## monoclinic zirconia, vacancy–titanium complex ($\mathrm{V_{O}}$–$\mathrm{Ti_{Zr}}$), defect charge +1, S = 1/2, O position (3 × Zr, d$_{avg}$ = 2.09 Å), ~C1 point symmetry
r2SCAN on HSE06 geometries results
net spin on all the O atoms: 0.12 electrons
net spin on all the Ti atoms: 0.81 electrons
net spin on all the Zr atoms: 0.07 electrons

## rutile tin dioxide in P4$_2$/mnm, #136, zinc–antimony complex ($\mathrm{Zn_{Sn}}$–$\mathrm{Sb_{Sn}}$), Q = 0, S = 1/2, point group ~Cs
DD-PBE0 on HSE06 geometries results
net spin on all the O atoms: 1.02 electrons
net spin on all the Sb atoms: 0.00 electrons
net spin on all the Sn atoms: -0.01 electrons
net spin on all the Zn atoms: 0.00 electrons